First-principles data

| compound | symmetry | system | method | remark | result |
|---|---|---|---|---|---|
| rhombohedral BaTiO3 | R3m | interstitial H, in the growth that favours it most | r2SCAN with HSE06 band edges | further charges may be stable | ΔEf(q = +1) with the Fermi energy at the VBM -1.41 eV; ΔEf(q = -1) with the Fermi energy at the VBM 6.67 eV |
| orthorhombic Sc2Te3 | Fddd, no. 70 | iodine-on-tellurium substitution, Wyckoff site 32h, x = 0.12, y = 0.37, z = 0.54, growth conditions giving the lowest defect formation energy | r2SCAN+rVV10 with HSE06 band edges | - | ΔEf(q = +1) with the Fermi energy at the VBM -0.21 eV; ΔEf(q = 0) with the Fermi energy at the VBM 0.38 eV |